We ran r²SCAN on Ta_{In}× in tetragonal InTaO4 in #109 (24-atom supercell) (remark: doubtful: the moment doesn't fit the electron count, so bands are partly filled on this k-mesh) and found that its 589 nm reflectivity is 9.406 %, its n at 589 nm is 1.881, its imaginary part of the refractive index at 589 nm is 0.068, its n at 193 nm is 2.006 and its imaginary part of the refractive index at 193 nm is 1.454.
When tetragonal Ag5Al2 in #139 is calculated with r²SCAN, the formation enthalpy is -0.03 eV atom⁻¹.
We ran r²SCAN on Co substituting for Ni in δ-Al3Ni2 in P-3m1 (1 in 18) and found that its lattice parameter a is 4.003 Å, its unit-cell edge length c is 4.867 Å, its mean dopant-site bond length (CN = 11) is 2.512 Å and its relative change in volume per atom is -0.085 %.
When the (100) facet of tetragonal NiCu2Al in #119 (thickness t = 7.2 Å) is calculated with r²SCAN, the workfunction is 4.57 eV.
We ran r²SCAN-L on cubic Cr2Al3 in #213 and found that its calculated band gap Eg is 0.00 eV.
When Pb substituting for As in Zr4C2SbAs in P-6m2 (1 in 4) is calculated with r²SCAN-L, the D(E) averaged from about 0.4 eV below to about 0.4 eV above EF is 0.475 states/eV per atom.
When N substituting for O in Ra2CaPtO6 in Fm-3m (1 in 24) is calculated with r²SCAN, the ΔE_sub is 4.03 eV.
We ran r²SCAN-L on S_{i}× in tetragonal HgIn2S4 in #141 (28-atom supercell, elemental reference states) (remark: doubtful: it includes the strain energy of another functional's geometry) and found that its defect formation energy is 1.50 eV.
We ran OFR2 on ScPd14Zn in P4/mmm and found that its D(E) averaged from about 0.4 eV below to about 0.4 eV above EF is 1.121 states/eV per atom.
We ran rVV10 on Va_{Te}× (site 1 of 2) in trigonal ordered In0.5Ga0.5Se0.75Te0.25 in #156 (48-atom supercell, elemental reference states) and found that its defect formation energy is 2.09 eV.
We ran vdW-DF2 on the (100) surface of BaVAs2O8 in C2/m (12.3 Å film) and found that its net magnetic moment μ is 0.03 μB/atom.
When the (110) facet of tetragonal Ti5Pd in #123 (thickness t = 4.1 Å) is calculated with HSE, the workfunction is 3.96 eV.
We ran HSE on the (010) facet of monoclinic Hf3Ti2TaN6 in #12 (thickness t = 9.3 Å) and found that its workfunction is 2.89 eV.
When tetragonal V5S4 in #87 is calculated with optB88-vdW, the D(E) averaged from about 0.4 eV below to about 0.4 eV above EF is 0.669 states/eV per atom.
We ran HSE on the (11-20) facet of rhombohedral La2FePdO6 in #148 (thickness t = 5.6 Å) (remark: not the ground state) and found that its largest local spin magnetic moment μ_spin is 3.239 Bohr magnetons.
When the (110) facet of tetragonal Co3Pt5 in #123 (thickness t = 3.8 Å) is calculated with MEAM (force field), the surface energy per unit area is 2.30 J/m2.
When Va_{O}× (site 1 of 3) in orthorhombic ordered KTa0.5Nb0.5O3 in #44 (30-atom supercell) is calculated with r²SCAN (remark: doubtful: the moment doesn't fit the electron count, so bands are partly filled on this k-mesh), the total spin moment ms of the cell is 0.868 Bohr magnetons and the largest local spin magnetic moment μ_spin is 0.067 Bohr magnetons.
When Al_{Mg}× in hexagonal Mg3Y3CuZnAl in #174 (27-atom supercell, elemental reference states) is calculated with DFT-LDA (remark: doubtful: it includes the strain energy of another functional's geometry), the defect formation energy is -0.52 eV.
We ran HSE on Cs2PbCl2At2 in I4/mmm and found that its calculated band gap Eg is 3.05 eV.
We ran GGA-PBEsol on Ge6TeSeS4 in Cm and found that its mixing enthalpy with respect to Cm Ge6TeSe5 and Cm Ge6TeS5 is 2.564 meV atom⁻¹.
When the (10-11) facet of rhombohedral Ni2AgSn4 in #166 (thickness t = 10.9 Å) is calculated with HSE12s (remark: doubtful: it includes the strain energy of another functional's geometry), the surface energy per unit area is 0.85 J/m2.
We ran WC on orthorhombic ordered Sr0.875Ca0.125Mg0.25Zn0.75 in #42 (remark: doubtful: it includes the strain energy of another functional's geometry) and found that its mixing enthalpy with respect to I4/mmm Sr4MgZn3 and I4/mmm Ca4MgZn3 is 3.768 meV atom⁻¹.
We ran r²SCAN on orthorhombic ordered Mg0.5Zn0.5Al2O4 in #38 and found that its calculated band gap Eg is 4.93 eV.
When tetragonal CrCo4Ga3 in #123 is calculated with GGA-PBEsol, the formation enthalpy is -0.21 eV atom⁻¹.
When VMo2CrN4 in P3m1 is calculated with r²SCAN+rVV10, the formation enthalpy is -0.79 eV atom⁻¹.
We ran HSE on Si5C in Cmc21 (remark: doubtful: the average over energy may be far from the value at the Fermi level itself, and can even change the other way) and found that its D(E) averaged from about 0.4 eV below to about 0.4 eV above EF is 0.031 states/eV per atom.
When Pd_{Fe}× in orthorhombic TiFePd4 in #65 (36-atom supercell) is calculated with HSE, the D(E) averaged from about 0.4 eV below to about 0.4 eV above EF is 0.388 states/eV per atom, the spin polarisation of the electronic states near the Fermi level is -24.85 %, the total spin moment ms of the cell is 17.17 Bohr magnetons and the largest local spin magnetic moment μ_spin is 3.481 Bohr magnetons.
We ran HSE on La2FeAlC in P4/mmm (remark: doubtful) and found that its cell volume per atom is 22.8 Å3/atom.
When Au3In4Bi3 in P3m1 is calculated with HSE (remark: doubtful), the D(E) averaged from about 0.2 eV below to about 0.2 eV above EF is 0.336 states/eV per atom.
We ran r²SCAN on TiGeO4 in P21/c and found that its formation enthalpy is -2.57 eV atom⁻¹.
When tetragonal ordered Cu2Mo0.5W0.5Se4 in #119 is calculated with v2-sregTM (remark: doubtful), the directionally averaged hole effective mass (harmonic mean) is 0.723 m₀.
We ran rev-vdW-DF2 on trigonal NiAu2Sb6 in #162 and found that its D(E) averaged from about 0.4 eV below to about 0.4 eV above EF is 0.448 states/eV per atom.